DFT-r2SCAN run on rhombohedral LuNpO4 (R-3m) finished: me* in the ab plane = 12 mₑ, electron effective mass along [001] = 5.5 mₑ
DFT-r2SCAN run on tetragonal Sc5Ni4Ru (P4/mmm), 99Ru Mössbauer spectrum finished: Ru isomer shift δ (vs. Ru metal) = -0.02 mm/s, Ru quadrupole coupling constant = 0.40 mm/s, principal EFG component Vzz at the Ru site = 5.21 ×10²¹ V/m², asymmetry parameter of the electric field gradient at Ru = 0.00
DFT-r2SCAN run on hexagonal ZrCuGa (P6_3/mmc) finished: interband ε2 at 0.5 eV = 18, interband ε2 at 0.75 eV = 12, interband ε2 at 1 eV = 18, interband ε2 at 1.25 eV = 16, interband ε2 at 1.5 eV = 18, interband ε2 at 2 eV = 13
DFT-r2SCAN run on Y6SiAs2S3 (C2/m) finished: interband ε2 at 3 eV = 7.1, interband ε2 at 5 eV = 7.0
DFT-r2SCAN run on orthorhombic Sc6Zn5Ga (Cmmm) finished: interband ε2 at 3 eV = 13, interband ε2 at 5 eV = 7.8
r2SCAN+U run on orthorhombic Cu2NpIrO8 (Cmmm) finished: shortest Ir–O distance = 1.91 Å, shortest Cu–O distance = 1.97 Å, shortest Np–O distance = 1.98 Å
DFT-r2SCAN run on cubic PuPt4Ag (F-43m) finished: 4d orbital population per Ag atom (occupied states) = 9.8, centroid of the occupied Ag 4d PDOS (EF = 0) = -4.27 eV
r2SCAN shifted to the HSE06 gap run on cubic ZnPuF6 (Fm-3m) finished: lowest photon energy with direct absorption coefficient α_dir ≥ 10 μm⁻¹ = 6.38 eV, 589 nm absorption coefficient due to k-conserving transitions = 0.00 per μm, ideal solar cell efficiency for a 0.5 μm thick absorber with direct absorption only = 0.0 %